Simulation summary

bare bixbyite In2O3(111), recoil ejection of In from the surface, In atom 0.87 Å below the topmost atom, with 5 In-O bonds to the surface, 15.89 eV recoil along the outward surface normal, 1.78 nm² cell, 0 K, single trajectory by r²SCAN molecular dynamics -> kinetic energy of the In along the normal (at 90.52 fs) 4.94 eV, kinetic energy of the In along the normal (at 108.52 fs) 4.26 eV, kinetic energy of the In along the normal (at 126.52 fs) 3.79 eV, kinetic energy of the In along the normal (at 147.52 fs) 3.40 eV, kinetic energy of the In along the normal (at 168.52 fs) 3.09 eV